Relaxed structures from a DFT study of Si substituting for Ir at the coincidence interface of IrAl(110) with Ta-terminated WC-type TaN(0001)

They can include metastable forms and reference structures, such as a clean host or a free molecule. Learned potentials proposed many of the starting structures, and made any amorphous part.

A periodic cell (Al54Ir53N48SiTa64), relaxed in r2SCAN with the first 50 atoms held:
220
Lattice="8.9807 4.2335 0 -8.9807 8.4671 0 -0.5475 1.3397 24.128" pbc="T T T"
Ir -3.8 4.729 0.184
Ir -0.781 4.679 0.174
Ir 2.305 4.663 0.249
Al 0.721 6.828 0.224
Al 3.76 6.801 0.234
Al -5.242 6.853 0.241
Al -2.272 6.851 0.223
Ir -0.743 9.007 0.238
Ir 2.211 8.989 0.209
Al -2.178 2.548 0.258
Al 0.869 2.566 0.292
Al 3.873 2.607 0.28
Ir 5.349 4.683 0.311
Ir 8.356 4.711 0.299
Ir -6.637 8.971 0.268
Ir -3.69 8.994 0.253
Al -2.155 11.092 0.263
Al 0.787 11.089 0.253
N 6.431 4.882 20.532
N 3.621 5.139 20.525
N 0.834 5.423 20.512
N -1.95 5.707 20.502
N -4.744 5.977 20.511
N 5.324 7.54 20.527
N 2.542 7.819 20.501
N -0.244 8.087 20.492
N -3.048 8.346 20.498
N -5.87 8.606 20.514
N 1.433 10.465 20.53
N -1.383 10.711 20.544
N 0.279 13.097 20.529
N 1.943 2.751 20.558
N -0.867 3.027 20.556
N -4.211 10.957 20.553
Ta -1.684 7.385 21.946
Ta 0.398 1.987 22.042
Ta 4.907 4.146 22.007
Ta 2.093 4.402 21.99
Ta -0.686 4.708 21.983
Ta -3.432 4.993 21.979
Ta 6.559 6.486 22.028
Ta 3.816 6.78 21.996
Ta 1.089 7.094 21.966
Ta -4.498 7.653 21.966
Ta -7.346 7.911 21.991
Ta 2.78 9.493 21.986
Ta -0.026 9.739 22.005
Ta -2.857 9.975 22.02
Ta -5.717 10.211 22.03
Ta -1.227 12.38 22.002
Al -2.234 4.688 2.298
Al 0.773 4.691 2.302
Al 0.772 8.934 2.348
Al 3.754 8.925 2.322
Ir -0.701 2.57 2.398
Ir 2.307 2.568 2.431
Al 3.788 4.695 2.354
Al 6.795 4.697 2.395
Ir -6.699 6.828 2.421
Ir -3.72 6.822 2.389
Ir -0.733 6.815 2.359
Ir 2.263 6.811 2.365
Ir 5.269 6.812 2.382
Al -8.172 8.932 2.409
Al -5.184 8.937 2.398
Al -2.204 8.938 2.376
Ir -0.699 11.056 2.449
Ir -3.681 11.042 2.454
Ir -0.718 4.691 4.446
Al -2.212 2.576 4.48
Al 0.787 2.577 4.498
Al 3.786 2.573 4.526
Ir -3.717 4.69 4.471
Ir 2.279 4.69 4.483
Ir 5.274 4.692 4.513
Ir 8.27 4.693 4.534
Al -5.214 6.805 4.509
Al -2.218 6.802 4.476
Al 0.776 6.803 4.462
Al 3.772 6.806 4.47
Ir -6.699 8.923 4.537
Ir -3.707 8.917 4.527
Ir -0.715 8.919 4.507
Ir 2.273 8.922 4.488
Al -2.203 11.039 4.539
Al 0.781 11.04 4.531
Ir -0.717 2.584 6.585
Ir 2.271 2.567 6.624
Al -2.209 4.684 6.572
Al 0.78 4.687 6.579
Al 3.772 4.683 6.611
Al 6.764 4.686 6.634
Ir -6.714 6.797 6.638
Ir -3.714 6.796 6.599
Ir -0.716 6.788 6.562
Ir 2.277 6.803 6.577
Ir 5.271 6.796 6.587
Al -8.208 8.918 6.647
Al -5.22 8.912 6.645
Al -2.218 8.912 6.628
Al 0.775 8.916 6.617
Al 3.772 8.918 6.597
Ir -3.716 11.033 6.64
Ir -0.72 11.033 6.652
Al -2.206 2.567 8.727
Ir -3.693 4.664 8.661
Ir -0.706 4.692 8.656
Ir 2.271 4.697 8.687
Ir 5.259 4.683 8.729
Ir 8.256 4.68 8.733
Al -2.201 6.79 8.714
Al 0.791 6.806 8.706
Al 3.783 6.799 8.717
Ir -3.736 8.902 8.725
Ir -0.732 8.912 8.707
Ir 2.28 8.904 8.699
Al 0.762 2.564 8.758
Al 3.733 2.555 8.784
Al -5.208 6.788 8.766
Ir -6.73 8.9 8.756
Al -2.22 11.023 8.806
Al 0.738 11.02 8.867
Al -2.149 4.695 10.847
Ir -3.656 6.714 10.806
Ir -0.646 6.804 10.812
Ir 2.323 6.824 10.849
Al 0.787 8.929 10.831
Al 3.851 8.89 10.818
Ir -0.746 2.625 10.868
Ir 2.186 2.603 10.905
Al 0.778 4.712 10.859
Al 3.721 4.694 10.875
Al 6.71 4.756 10.896
Ir -6.659 6.73 10.915
Ir 5.279 6.836 10.865
Al -8.317 8.849 10.902
Al -2.295 8.775 10.852
Al -5.265 8.89 10.888
Ir -3.807 11.039 10.894
Si -1.281 10.966 11.33
Ta 0.538 2.074 13.232
Ta -0.668 4.707 13.248
Ta -3.502 4.942 13.239
Ta 6.68 6.544 13.233
Ta 3.818 6.774 13.213
Ta 0.961 7.019 13.2
Ta -1.85 7.289 13.236
Ta 2.666 9.454 13.243
Ta 5.049 4.207 13.275
Ta 2.19 4.474 13.255
Ta -4.567 7.606 13.257
Ta -7.302 7.916 13.3
Ta -0.113 9.765 13.251
Ta -2.864 10.008 13.319
Ta -5.638 10.293 13.259
Ta -1.122 12.44 13.351
N 1.994 2.798 14.72
N -0.82 3.041 14.707
N 3.673 5.168 14.727
N 0.839 5.428 14.72
N -1.986 5.676 14.719
N -4.787 5.941 14.716
N 5.332 7.522 14.698
N 2.51 7.788 14.68
N -0.296 8.067 14.689
N -3.082 8.339 14.743
N 1.418 10.47 14.732
N -4.182 11.012 14.749
N 6.49 4.917 14.767
N -5.862 8.625 14.752
N -8.643 8.897 14.771
N -1.387 10.743 14.764
Ta 1.031 7.096 16.145
Ta 0.487 2.081 16.177
Ta 4.975 4.195 16.184
Ta 2.163 4.455 16.164
Ta -0.65 4.714 16.157
Ta -3.461 4.973 16.154
Ta 6.655 6.571 16.171
Ta 3.841 6.83 16.154
Ta -1.77 7.359 16.158
Ta -4.573 7.625 16.171
Ta -7.37 7.898 16.19
Ta 2.718 9.472 16.158
Ta -0.081 9.745 16.17
Ta -2.885 10.014 16.191
Ta -5.688 10.283 16.181
Ta -1.192 12.399 16.205
N 1.971 2.782 17.636
N -0.838 3.044 17.631
N 6.461 4.899 17.645
N 3.651 5.159 17.629
N 0.844 5.423 17.615
N -1.96 5.686 17.611
N -4.764 5.953 17.614
N 5.334 7.539 17.62
N 2.532 7.805 17.609
N -0.27 8.073 17.608
N -3.075 8.338 17.62
N -5.879 8.606 17.632
N -8.687 8.872 17.647
N 1.415 10.454 17.625
N -1.389 10.721 17.639
N -4.201 10.986 17.642
Ta 0.467 2.067 19.098
Ta 4.957 4.179 19.098
Ta 2.149 4.443 19.083
Ta -0.652 4.71 19.075
Ta -3.453 4.978 19.07
Ta 6.64 6.564 19.091
Ta 3.839 6.829 19.074
Ta 1.041 7.097 19.061
Ta -1.758 7.364 19.059
Ta -4.564 7.629 19.073
Ta -7.376 7.893 19.091
Ta 2.728 9.481 19.072
Ta -0.074 9.747 19.081
Ta -2.885 10.009 19.092
Ta -5.699 10.27 19.096
Ta -1.211 12.387 19.102

A periodic cell (Al54Ir53N48SiTa64), relaxed in r2SCAN with the first 50 atoms held:
220
Lattice="8.9807 4.2335 0 -8.9807 8.4671 0 -0.5475 1.3397 24.128" pbc="T T T"
Ir -3.8 4.729 0.184
Ir -0.781 4.679 0.174
Ir 2.305 4.663 0.249
Al 0.721 6.828 0.224
Al 3.76 6.801 0.234
Al -5.242 6.853 0.241
Al -2.272 6.851 0.223
Ir -0.743 9.007 0.238
Ir 2.211 8.989 0.209
Al -2.178 2.548 0.258
Al 0.869 2.566 0.292
Al 3.873 2.607 0.28
Ir 5.349 4.683 0.311
Ir 8.356 4.711 0.299
Ir -6.637 8.971 0.268
Ir -3.69 8.994 0.253
Al -2.155 11.092 0.263
Al 0.787 11.089 0.253
N 6.431 4.882 20.532
N 3.621 5.139 20.525
N 0.834 5.423 20.512
N -1.95 5.707 20.502
N -4.744 5.977 20.511
N 5.324 7.54 20.527
N 2.542 7.819 20.501
N -0.244 8.087 20.492
N -3.048 8.346 20.498
N -5.87 8.606 20.514
N 1.433 10.465 20.53
N -1.383 10.711 20.544
N 0.279 13.097 20.529
N 1.943 2.751 20.558
N -0.867 3.027 20.556
N -4.211 10.957 20.553
Ta -1.684 7.385 21.946
Ta 0.398 1.987 22.042
Ta 4.907 4.146 22.007
Ta 2.093 4.402 21.99
Ta -0.686 4.708 21.983
Ta -3.432 4.993 21.979
Ta 6.559 6.486 22.028
Ta 3.816 6.78 21.996
Ta 1.089 7.094 21.966
Ta -4.498 7.653 21.966
Ta -7.346 7.911 21.991
Ta 2.78 9.493 21.986
Ta -0.026 9.739 22.005
Ta -2.857 9.975 22.02
Ta -5.717 10.211 22.03
Ta -1.227 12.38 22.002
Al -2.213 4.709 2.3
Al 0.791 4.712 2.307
Al 3.774 8.947 2.319
Al 0.79 8.956 2.346
Ir -0.682 2.597 2.404
Ir 2.324 2.592 2.433
Al 3.803 4.718 2.355
Al 6.812 4.722 2.394
Ir -3.698 6.847 2.387
Ir -0.714 6.835 2.365
Ir 2.281 6.83 2.362
Ir 5.289 6.835 2.383
Ir -6.679 6.857 2.414
Al -8.153 8.959 2.408
Al -5.164 8.963 2.398
Al -2.186 8.962 2.375
Ir -0.681 11.081 2.449
Ir -3.664 11.068 2.455
Al -2.175 2.617 4.488
Al 0.827 2.618 4.513
Al 3.82 2.617 4.533
Ir -3.673 4.732 4.471
Ir -0.68 4.731 4.47
Ir 2.314 4.731 4.49
Ir 5.31 4.735 4.515
Ir 8.306 4.737 4.535
Al -5.17 6.848 4.495
Al -2.179 6.846 4.479
Al 0.813 6.845 4.465
Al 3.808 6.848 4.468
Ir -6.659 8.969 4.537
Ir -3.668 8.962 4.527
Ir -0.679 8.96 4.505
Ir 2.314 8.963 4.465
Al -2.174 11.084 4.537
Al 0.82 11.083 4.517
Ir -0.666 2.627 6.611
Ir 2.33 2.631 6.643
Al -2.157 4.741 6.584
Al 0.833 4.747 6.593
Al 3.822 4.747 6.616
Al 6.809 4.741 6.637
Ir -6.65 6.845 6.602
Ir -3.657 6.863 6.596
Ir -0.663 6.859 6.584
Ir 2.331 6.873 6.566
Ir 5.323 6.856 6.592
Al -8.148 8.973 6.643
Al -5.16 8.977 6.646
Al -2.162 8.981 6.63
Al 0.839 8.977 6.599
Al 3.835 8.976 6.581
Ir -3.664 11.097 6.65
Ir -0.665 11.092 6.636
Ir -3.629 4.753 8.664
Ir -0.641 4.761 8.683
Ir 2.346 4.763 8.698
Ir 5.32 4.759 8.737
Ir 8.309 4.758 8.739
Al -5.125 6.881 8.74
Al -2.133 6.875 8.718
Al 0.869 6.88 8.705
Al 3.851 6.876 8.723
Ir -6.66 8.996 8.739
Ir -3.649 8.996 8.731
Ir -0.634 8.979 8.705
Ir 2.368 8.98 8.671
Al -2.155 2.644 8.753
Al 0.85 2.64 8.774
Al -2.145 11.102 8.806
Al 0.851 11.101 8.775
Al 3.799 2.634 8.869
Al 0.819 4.894 10.849
Ir -6.575 6.877 10.828
Ir -3.566 6.882 10.81
Ir -0.582 6.926 10.837
Al 0.96 9.001 10.831
Al 3.921 9.04 10.847
Ir -0.65 2.717 10.886
Al 3.769 4.744 10.875
Al -2.117 4.802 10.862
Al 6.776 4.807 10.886
Ir 2.396 6.923 10.86
Ir 5.331 6.942 10.878
Al -8.236 8.944 10.876
Al -5.152 9.036 10.874
Al -2.103 8.977 10.852
Ir -3.621 11.139 10.924
Ir -0.623 11.063 10.912
Si 1.956 2.738 11.259
Ta -0.653 4.681 13.248
Ta -3.518 4.927 13.242
Ta 6.672 6.514 13.243
Ta 3.83 6.766 13.222
Ta 0.96 7.008 13.214
Ta -1.88 7.251 13.21
Ta -4.651 7.537 13.229
Ta 0.489 2.016 13.325
Ta 5.028 4.19 13.274
Ta 2.185 4.457 13.27
Ta -7.386 7.84 13.267
Ta 2.635 9.42 13.254
Ta -0.157 9.696 13.262
Ta -2.926 9.991 13.274
Ta -5.686 10.278 13.263
Ta -1.162 12.367 13.294
N -0.846 3.024 14.734
N 3.662 5.152 14.743
N 0.829 5.409 14.732
N -1.994 5.655 14.709
N -4.812 5.919 14.718
N 5.321 7.504 14.703
N 2.496 7.76 14.689
N -0.322 8.03 14.69
N -3.121 8.307 14.704
N -5.907 8.594 14.73
N 1.368 10.422 14.732
N -1.417 10.705 14.745
N -4.203 10.987 14.74
N 1.962 2.778 14.752
N 6.47 4.887 14.752
N -8.696 8.851 14.769
Ta -1.794 7.338 16.148
Ta 0.466 2.058 16.197
Ta 4.959 4.173 16.185
Ta 2.149 4.437 16.178
Ta -0.665 4.696 16.162
Ta -3.476 4.956 16.153
Ta 6.638 6.552 16.175
Ta 3.828 6.813 16.159
Ta 1.016 7.075 16.151
Ta -4.597 7.606 16.159
Ta -7.395 7.873 16.181
Ta 2.698 9.454 16.159
Ta -0.106 9.72 16.169
Ta -2.908 9.989 16.176
Ta -5.709 10.261 16.18
Ta -1.218 12.372 16.193
N 1.96 2.767 17.643
N -0.852 3.031 17.638
N 6.449 4.883 17.643
N 3.642 5.147 17.634
N 0.833 5.41 17.621
N -1.973 5.674 17.61
N -4.776 5.94 17.611
N 5.324 7.527 17.623
N 2.52 7.793 17.612
N -0.285 8.058 17.607
N -3.091 8.323 17.611
N -5.896 8.589 17.626
N -8.703 8.852 17.644
N 1.4 10.44 17.622
N -1.407 10.704 17.632
N -4.214 10.969 17.637
Ta 0.46 2.058 19.102
Ta 4.951 4.171 19.098
Ta 2.144 4.435 19.088
Ta -0.659 4.703 19.078
Ta -3.459 4.972 19.07
Ta 6.634 6.556 19.093
Ta 3.833 6.822 19.076
Ta 1.034 7.091 19.062
Ta -1.766 7.357 19.056
Ta -4.572 7.622 19.069
Ta -7.384 7.885 19.089
Ta 2.721 9.475 19.072
Ta -0.083 9.739 19.079
Ta -2.893 10 19.087
Ta -5.706 10.261 19.095
Ta -1.218 12.378 19.1

A periodic cell (Al54Ir53N48SiTa64), relaxed in r2SCAN with the first 50 atoms held:
220
Lattice="8.9807 4.2335 0 -8.9807 8.4671 0 -0.5475 1.3397 24.128" pbc="T T T"
Ir -3.8 4.729 0.184
Ir -0.781 4.679 0.174
Ir 2.305 4.663 0.249
Al 0.721 6.828 0.224
Al 3.76 6.801 0.234
Al -5.242 6.853 0.241
Al -2.272 6.851 0.223
Ir -0.743 9.007 0.238
Ir 2.211 8.989 0.209
Al -2.178 2.548 0.258
Al 0.869 2.566 0.292
Al 3.873 2.607 0.28
Ir 5.349 4.683 0.311
Ir 8.356 4.711 0.299
Ir -6.637 8.971 0.268
Ir -3.69 8.994 0.253
Al -2.155 11.092 0.263
Al 0.787 11.089 0.253
N 6.431 4.882 20.532
N 3.621 5.139 20.525
N 0.834 5.423 20.512
N -1.95 5.707 20.502
N -4.744 5.977 20.511
N 5.324 7.54 20.527
N 2.542 7.819 20.501
N -0.244 8.087 20.492
N -3.048 8.346 20.498
N -5.87 8.606 20.514
N 1.433 10.465 20.53
N -1.383 10.711 20.544
N 0.279 13.097 20.529
N 1.943 2.751 20.558
N -0.867 3.027 20.556
N -4.211 10.957 20.553
Ta -1.684 7.385 21.946
Ta 0.398 1.987 22.042
Ta 4.907 4.146 22.007
Ta 2.093 4.402 21.99
Ta -0.686 4.708 21.983
Ta -3.432 4.993 21.979
Ta 6.559 6.486 22.028
Ta 3.816 6.78 21.996
Ta 1.089 7.094 21.966
Ta -4.498 7.653 21.966
Ta -7.346 7.911 21.991
Ta 2.78 9.493 21.986
Ta -0.026 9.739 22.005
Ta -2.857 9.975 22.02
Ta -5.717 10.211 22.03
Ta -1.227 12.38 22.002
Al -2.226 4.698 2.3
Al 0.779 4.699 2.304
Al 3.762 8.936 2.325
Ir -0.696 2.582 2.405
Ir 2.313 2.572 2.422
Al 3.794 4.704 2.352
Al 6.803 4.708 2.395
Ir -6.691 6.839 2.425
Ir -3.71 6.834 2.392
Ir -0.725 6.822 2.366
Ir 2.27 6.822 2.365
Ir 5.276 6.823 2.384
Al -8.165 8.944 2.409
Al -5.175 8.947 2.398
Al -2.196 8.949 2.377
Al 0.781 8.944 2.351
Ir -3.673 11.053 2.455
Ir -0.689 11.068 2.451
Al -2.199 2.595 4.489
Al 0.799 2.594 4.502
Al 3.799 2.593 4.524
Ir -3.697 4.712 4.472
Ir -0.706 4.709 4.47
Ir 2.291 4.692 4.469
Ir 5.289 4.712 4.515
Ir 8.284 4.713 4.537
Al -5.2 6.826 4.512
Al -2.2 6.825 4.483
Al 0.792 6.817 4.465
Al 3.784 6.82 4.468
Ir -6.683 8.945 4.541
Ir -3.69 8.94 4.53
Ir -0.699 8.941 4.508
Ir 2.289 8.94 4.494
Al -2.19 11.06 4.537
Al 0.803 11.061 4.536
Ir -0.7 2.597 6.611
Ir 2.292 2.597 6.629
Al -2.189 4.718 6.59
Al 0.801 4.715 6.585
Al 3.787 4.713 6.607
Al 6.778 4.716 6.636
Ir -3.692 6.834 6.602
Ir -0.69 6.837 6.584
Ir 2.298 6.826 6.57
Ir 5.287 6.832 6.593
Al -8.188 8.946 6.649
Al -5.195 8.95 6.645
Al -2.193 8.95 6.634
Al 0.81 8.938 6.622
Al 3.798 8.936 6.583
Ir -3.695 11.07 6.645
Ir -0.699 11.065 6.649
Ir -6.685 6.803 6.679
Al -2.199 2.632 8.743
Ir -3.706 4.73 8.666
Ir -0.676 4.732 8.668
Ir 2.301 4.747 8.692
Ir 5.278 4.734 8.73
Al -2.161 6.843 8.718
Al 0.843 6.864 8.704
Al 3.8 6.851 8.716
Ir -3.693 8.978 8.738
Ir -0.67 8.961 8.717
Al 0.789 2.619 8.771
Al 3.765 2.611 8.798
Ir 8.252 4.741 8.756
Al -5.117 6.914 8.764
Ir -6.71 8.962 8.754
Si 2.361 9.086 8.795
Al -2.217 11.076 8.822
Al 0.731 11.122 8.815
Ir -6.649 6.75 10.802
Ir -3.596 6.825 10.814
Ir -0.609 6.837 10.809
Ir -0.736 2.671 10.886
Ir 2.221 2.657 10.911
Al -2.135 4.757 10.857
Al 0.8 4.752 10.871
Al 3.749 4.751 10.883
Al 6.714 4.753 10.9
Ir 2.357 6.874 10.851
Ir 5.3 6.896 10.868
Al -5.215 8.935 10.887
Al -2.154 8.921 10.858
Al 0.842 8.918 10.879
Al -8.245 8.967 10.896
Al 3.937 8.972 10.912
Ir -3.788 11.097 10.938
Ir -0.761 11.053 10.953
Ta 0.53 2.064 13.246
Ta 6.68 6.532 13.233
Ta 3.82 6.768 13.22
Ta 0.96 7.012 13.208
Ta -1.859 7.275 13.215
Ta -4.61 7.566 13.247
Ta 5.039 4.21 13.29
Ta 2.194 4.462 13.269
Ta -0.664 4.703 13.252
Ta -3.507 4.939 13.251
Ta -7.339 7.876 13.274
Ta 2.644 9.427 13.256
Ta -0.131 9.741 13.279
Ta -2.877 10.019 13.266
Ta -5.647 10.282 13.262
Ta -1.131 12.414 13.304
N 1.989 2.786 14.723
N -0.827 3.035 14.711
N 3.667 5.163 14.741
N 0.837 5.419 14.724
N -1.989 5.673 14.72
N -4.801 5.932 14.721
N 5.327 7.513 14.701
N 2.503 7.777 14.694
N -0.307 8.052 14.692
N -3.097 8.332 14.715
N -5.881 8.61 14.74
N 1.392 10.449 14.737
N -1.395 10.735 14.75
N -4.188 11.002 14.739
N 6.488 4.906 14.757
N -8.667 8.88 14.755
Ta 0.48 2.07 16.177
Ta 4.97 4.186 16.185
Ta 2.158 4.447 16.17
Ta -0.656 4.706 16.159
Ta -3.467 4.967 16.156
Ta 6.65 6.564 16.171
Ta 3.837 6.823 16.159
Ta 1.025 7.086 16.15
Ta -1.781 7.352 16.151
Ta -4.582 7.619 16.164
Ta -7.381 7.889 16.181
Ta 2.709 9.466 16.162
Ta -0.093 9.735 16.172
Ta -2.894 10.005 16.175
Ta -5.696 10.273 16.178
Ta -1.202 12.39 16.193
N 1.966 2.775 17.636
N -0.842 3.038 17.631
N 6.458 4.893 17.643
N 3.648 5.154 17.632
N 0.84 5.417 17.618
N -1.965 5.682 17.611
N -4.769 5.949 17.614
N 5.331 7.534 17.622
N 2.527 7.8 17.612
N -0.277 8.067 17.608
N -3.082 8.333 17.614
N -5.887 8.599 17.628
N -8.693 8.865 17.641
N 1.408 10.451 17.624
N -1.398 10.716 17.633
N -4.205 10.979 17.637
Ta 0.465 2.063 19.098
Ta 4.955 4.176 19.097
Ta 2.147 4.439 19.085
Ta -0.655 4.707 19.076
Ta -3.455 4.976 19.071
Ta 6.638 6.56 19.09
Ta 3.836 6.826 19.076
Ta 1.038 7.094 19.062
Ta -1.762 7.362 19.057
Ta -4.568 7.627 19.07
Ta -7.38 7.891 19.089
Ta 2.725 9.479 19.073
Ta -0.078 9.745 19.08
Ta -2.888 10.005 19.087
Ta -5.702 10.266 19.094
Ta -1.213 12.384 19.099

A slab (Al54Ir53N48SiTa64), relaxed in r2SCAN with the first 50 atoms held:
220
Lattice="8.9807 4.2335 0 -8.9807 8.4671 0 0 0 34.85" pbc="T T F"
N -1.95 5.707 13.745
N 2.542 7.819 13.743
N -0.244 8.087 13.735
N -3.048 8.346 13.741
N 0.279 0.396 13.771
N 4.77 2.49 13.796
N 1.943 2.751 13.801
N -0.867 3.027 13.798
N 6.431 4.882 13.774
N 3.621 5.139 13.768
N 0.834 5.423 13.755
N -4.744 5.977 13.754
N 5.324 7.54 13.77
N -5.87 8.606 13.757
N 1.433 10.465 13.773
N -1.383 10.711 13.787
Ta 7.754 3.913 15.245
Ta 4.907 4.146 15.25
Ta 2.093 4.402 15.232
Ta -0.686 4.708 15.226
Ta -3.432 4.993 15.222
Ta 3.816 6.78 15.239
Ta 1.089 7.094 15.209
Ta -1.684 7.385 15.189
Ta -4.498 7.653 15.209
Ta -7.346 7.911 15.234
Ta 2.78 9.493 15.228
Ta -0.026 9.739 15.248
Ta 3.264 1.744 15.273
Ta 0.398 1.987 15.285
Ta 6.559 6.486 15.271
Ta -2.857 9.975 15.262
Ir -1.328 6.019 17.545
Ir 1.797 1.844 17.639
Al -2.725 3.888 17.629
Al 6.279 3.965 17.634
Ir 1.757 6.003 17.62
Ir -4.348 6.069 17.555
Al 3.213 8.14 17.605
Al -5.789 8.193 17.612
Al -2.82 8.19 17.594
Al 0.174 8.168 17.595
Ir -4.238 10.334 17.624
Ir -1.291 10.347 17.609
Ir 1.663 10.329 17.58
Al 0.239 12.428 17.623
Ir -1.173 1.817 17.67
Al 0.322 3.906 17.663
Al 3.326 3.947 17.651
Ir 4.801 6.023 17.682
Si -1.979 5.748 4.545
Ta 3.295 1.789 6.514
Ta 0.497 2.06 6.517
Ta -2.329 2.356 6.496
Ta 7.773 3.951 6.51
Ta 4.968 4.199 6.506
Ta 2.17 4.427 6.512
Ta -0.632 4.699 6.481
Ta -3.488 4.965 6.483
Ta 3.813 6.822 6.509
Ta 1.007 7.081 6.49
Ta -1.772 7.397 6.493
Ta -4.559 7.612 6.487
Ta -7.368 7.889 6.504
Ta 2.69 9.459 6.51
Ta -0.092 9.768 6.507
Ta -2.889 10.039 6.515
N 0.29 0.4 7.986
N 4.778 2.519 7.988
N 1.975 2.771 7.99
N -0.836 3.031 7.987
N 6.459 4.907 7.979
N 3.65 5.156 7.987
N 0.853 5.422 7.984
N -1.962 5.687 7.951
N -4.777 5.956 7.981
N 5.327 7.529 7.983
N 2.518 7.799 7.974
N -0.271 8.083 7.984
N -3.088 8.349 7.987
N -5.881 8.595 7.973
N 1.406 10.456 7.983
N -1.397 10.732 7.986
Ta 3.284 1.8 9.419
Ta 0.474 2.064 9.421
Ta -2.334 2.329 9.413
Ta 7.772 3.923 9.417
Ta 4.964 4.183 9.417
Ta 2.157 4.442 9.417
Ta -0.649 4.708 9.4
Ta -3.455 4.975 9.398
Ta 3.84 6.825 9.411
Ta 1.035 7.092 9.403
Ta -1.769 7.36 9.397
Ta -4.575 7.623 9.403
Ta -7.381 7.888 9.413
Ta 2.721 9.475 9.409
Ta -0.085 9.744 9.412
Ta -2.891 10.008 9.416
N 0.285 0.394 10.878
N 4.775 2.512 10.878
N 1.966 2.771 10.88
N -0.843 3.037 10.875
N 6.455 4.891 10.879
N 3.648 5.152 10.875
N 0.843 5.418 10.866
N -1.959 5.686 10.856
N -4.762 5.954 10.86
N 5.334 7.537 10.869
N 2.531 7.804 10.864
N -0.27 8.074 10.858
N -3.077 8.338 10.86
N -5.886 8.598 10.869
N 1.413 10.456 10.867
N -1.396 10.72 10.874
Ta 3.279 1.799 12.336
Ta 0.464 2.062 12.34
Ta -2.342 2.326 12.333
Ta 7.767 3.917 12.337
Ta 4.955 4.176 12.337
Ta 2.148 4.439 12.329
Ta -0.654 4.707 12.318
Ta -3.453 4.978 12.314
Ta 3.838 6.826 12.322
Ta 1.04 7.096 12.309
Ta -1.76 7.364 12.301
Ta -4.566 7.629 12.313
Ta -7.379 7.892 12.329
Ta 2.728 9.481 12.317
Ta -0.077 9.747 12.322
Ta -2.887 10.007 12.329
Al -5.768 6.04 19.701
Al -2.775 6.038 19.681
Al 0.228 6.042 19.685
Al 3.242 6.047 19.728
Ir -1.276 8.159 19.738
Ir 1.719 8.16 19.737
Ir 4.726 8.166 19.75
Al -2.746 10.281 19.75
Al 0.231 10.278 19.726
Al 0.268 1.814 19.78
Al 3.255 1.815 19.771
Ir -1.244 3.924 19.769
Ir 1.762 3.918 19.796
Ir 4.756 3.919 19.813
Ir 7.741 3.935 19.812
Al 6.252 6.048 19.764
Ir -7.239 8.174 19.788
Ir -4.259 8.169 19.76
Ir -4.252 6.046 21.847
Ir -1.26 6.046 21.839
Ir 1.738 6.049 21.848
Ir -1.249 1.816 21.886
Ir 1.75 1.81 21.891
Al -2.752 3.933 21.865
Al 0.247 3.933 21.879
Al 3.246 3.931 21.891
Al 6.238 3.927 21.895
Ir 4.735 6.051 21.857
Al -5.739 8.156 21.895
Al -2.758 8.155 21.881
Al 0.23 8.157 21.865
Al 3.231 8.162 21.854
Ir -4.24 10.269 21.888
Ir -1.253 10.269 21.868
Ir 1.74 10.273 21.852
Al 0.256 12.392 21.901
Al 0.243 1.809 24.003
Al 3.246 1.802 24.014
Ir -1.254 3.935 23.963
Ir 1.743 3.928 23.97
Ir 4.735 3.936 23.972
Ir 7.724 3.921 23.977
Al -5.737 6.047 23.992
Al -2.755 6.048 23.987
Al 0.245 6.048 23.978
Al 3.238 6.047 23.988
Al 6.227 6.048 23.999
Ir -7.234 8.155 23.988
Ir -4.246 8.155 23.989
Ir -1.257 8.157 23.972
Ir 1.745 8.164 23.954
Ir 4.734 8.155 23.952
Al -2.753 10.266 24.009
Al 0.245 10.273 23.985
Ir -1.259 1.812 26.042
Ir 1.738 1.8 26.042
Ir 1.746 6.045 26.033
Ir -1.249 6.053 26.028
Ir -1.249 10.263 26.04
Ir 1.739 10.284 26.035
Al -2.755 3.934 26.128
Al 0.243 3.929 26.13
Al 3.241 3.924 26.137
Al 6.218 3.922 26.141
Ir 4.733 6.045 26.059
Ir -4.245 6.083 26.055
Al 0.262 8.161 26.117
Al 3.252 8.166 26.127
Ir -4.246 10.232 26.07
Al 0.228 12.39 26.129
Al -5.676 8.156 26.304
Al -2.813 8.157 26.297
Ir -1.25 3.916 28.111
Ir 1.735 3.939 28.114
Ir 4.72 3.859 28.129
Ir 7.7 3.944 28.12
Ir -4.233 3.993 28.122
Ir 1.771 8.141 28.111
Ir -7.317 8.162 28.127
Ir -1.173 8.154 28.121
Al 3.163 1.795 28.27
Al 0.269 6.026 28.344
Al 3.268 6.042 28.34
Al 6.199 6.045 28.343
Al -5.809 6.057 28.263
Al -2.677 6.059 28.258
Al -2.679 10.26 28.27
Al 0.218 1.828 28.352
Al 0.246 10.274 28.366
